First-principles data

Task: estimate the DFT (LDA) result for Ni2GeSi (010) [Pmc21, #26] (16.9 Å thick film).
Answer: vacuum work function 4.48 eV

Q: What does DFT (PBE) give for TiVC2 (10-10) [R-3m, #166] (3.5 Å thick film)?
A: The vacuum work function is 3.79 eV.

Task: estimate the DFT (LDA) result for NbMo2 (100) [Fmmm, #69] (6.3 Å thick film).
Answer: vacuum work function 4.10 eV

Q: What does DFT (LDA) give for ZrTiGeSi3 (100) [C2, #5] (8.7 Å thick film)?
A: The vacuum work function is 4.25 eV.

Task: estimate the DFT (PBE) result for the (010) surface of Zr3Ti2C5 [C2/m] (4.6 Å film).
Answer: vacuum work function 3.13 eV

Task: estimate the PBEsol+D3(BJ) result for a 2D form of GeSSe [P3m1, #156] (3 layers thick) (remark: doubtful).
Answer: vacuum work function 5.99 eV

Task: estimate the DFT (PBEsol) result for MnFePt (11-20) [P3m1, #156] (3.9 Å thick film) (remark: doubtful).
Answer: vacuum work function 4.60 eV

Q: What does DFT (PBEsol) give for a (001) slab of MnS (thickness ≈ 12 Å, Ni substituted for the outermost Mn)?
A: The vacuum work function is 5.21 eV.